In₄Sn₃O₁₂ (indium tin oxide) in P-1
functional: r2SCAN+rVV10
shear modulus: 70 GPa
Young's modulus: 188 GPa

beta-distrontium silicate
functional: DFT (r2SCAN)
shear modulus: 50 GPa
Young's modulus: 127 GPa

Sr2PtO3 in Immm
functional: DFT (r2SCAN)
shear modulus: 64 GPa
Young's modulus: 162 GPa

BiCuOSe (bismuth copper selenium oxide) in P4/nmm
functional: DFT (r2SCAN)
shear modulus: 33 GPa
Young's modulus: 88 GPa
measured: Young's modulus = 76.5 GPa (tetragonal, ZrSiCuAs type)